Zn2TiO4 (Imma)
functional: r2SCANh
net magnetic moment μ: 0.00 μ_B/atom

Mg2C (Fm-3m)
functional: r2SCANh
net magnetic moment μ: 0.00 μ_B/atom

Zr<sub>8</sub>C<sub>4</sub>O<sub>3</sub> (C2/m)
functional: DFT-PBEsol
net magnetic moment μ: 0.00 μ_B/atom

BiYTe<sub>3</sub> (R-3m)
functional: r2SCAN+rVV10
net magnetic moment μ: 0.00 μ_B/atom

Al2Se3 (Cc)
functional: DFT-HSE06
net magnetic moment μ: 0.00 μ_B/atom

InSbS<sub>3</sub> (Pnma)
functional: HSE06+D3
net magnetic moment μ: 0.00 μ_B/atom

SnY<sub>2</sub>I<sub>2</sub> (R-3m)
functional: r2SCAN+rVV10
net magnetic moment μ: 0.00 μ_B/atom

AuLaS<sub>2</sub> (Pnnm)
functional: DFT-r2SCAN
net magnetic moment μ: 0.00 μ_B/atom

Al<sub>15</sub>PdZn<sub>8</sub>O<sub>32</sub> (C2/m)
functional: r2SCANh
remark: the magnetic order is undecided
net magnetic moment μ: 0.02 μ_B/atom

Cu2GeTe3 (Imm2)
functional: DFT-r2SCAN
net magnetic moment μ: 0.00 μ_B/atom

GdInO3 (P63/mmc)
functional: DFT-r2SCAN
net magnetic moment μ: 0.00 μ_B/atom

ThAs (Fm-3m)
functional: DFT (LDA)
net magnetic moment μ: 0.00 μ_B/atom